[HSE06] Sr2Ga3Al in P-6m2: calculated energy band gap = 0.00 eV
[PET-OMat-S (machine-learned potential)] Mg2Hg4Te5Se in Cm, no. 8: cell volume per atom = 34.8 Å³ per atom
[HSE06] In4Pb in C2/m, no. 12: cell volume per atom = 27.7 Å³ per atom
[HSE06] RbAlC2O6 in R-3, no. 148: C33 = 63.79 GPa, C44 = 18.66 GPa, ν_VRH = 0.262, longitudinal acoustic velocity (polycrystalline average) = 5.960 km/s, aggregate shear-wave velocity V_S = 3.383 km/s, θ_D from elastic constants = 485.1 K
[PBEsol] ScTaO4 in I4_1md, no. 109: total (electronic + ionic) dielectric constant = 40.7
[PET-MAD-S 1.6 (machine-learned potential)] KAgAsCl6 in C2: cell volume per atom = 29.1 Å³ per atom
[HSE06] CsHBrI in Pm, no. 6: calculated lowest direct band-gap energy E_dir = 4.937 eV
[PBEsol] Sc4SbAs3 in Pm-3m, no. 221: VRH shear modulus G = 49.83 GPa, aggregate Young's modulus Y (VRH) = 125.1 GPa, maximum zone-centre phonon frequency ω_max of the modelled cell = 295.0 cm^-1, energy relative to the composition-weighted average of ScSb and ScAs in their Fm-3m forms = 50.99 meV/atom, ν_VRH = 0.255, longitudinal acoustic velocity (polycrystalline average) = 5.412 km/s
[r2SCAN+D3(BJ)] Mg3Zn2O5 in C2/m, no. 12: cell volume per atom = 9.3 Å³ per atom
[r²SCAN] Al3PAs2 in I-4m2, no. 119, biaxially strained by +0.8% in the (110) plane: lattice parameter a = 3.967 angstrom, lattice parameter c = 16.94 angstrom, density ρ = 3.261 g cm⁻³, average nearest-neighbor distance = 2.426 angstrom, shortest Al–X distance (X in the first shell) = 2.398 angstrom, d_max from Al to its first coordination shell = 2.453 angstrom
[revTPSS] Al2PSb in R3m, no. 160: cell volume per atom = 24.8 Å³ per atom
[PBEsol] SrHgC2O6 in R-3, no. 148: C13 = 62.67 GPa, C33 = 75.05 GPa, C44 = 19.53 GPa, ν_VRH = 0.411, longitudinal acoustic velocity (polycrystalline average) = 4.351 km/s, aggregate shear-wave velocity V_S = 1.688 km/s